NaYS4 [P4/nbm]; r²SCAN; theoretical energy gap 1.3 eV